| Formula | Symmetry | System | Method | Remark | Surface energy [J/m2] |
|---|---|---|---|---|---|
| silver sulfide AgS | F-43m | (311) facet | r2SCAN | - | 0.04 |
| barium platinum hafnium oxide Ba8PtHf7O24 | P-3m1 | (10-10) facet | r2SCAN | - | 1.32 |
| strontium zinc bismuth hydride SrZnBiH | P3m1 | (01-11) facet | r2SCAN | may be polar | 0.71 |
| Li6Ag3Sn intermetallic | P4/mmm | (105) facet | r2SCAN | - | 0.61 |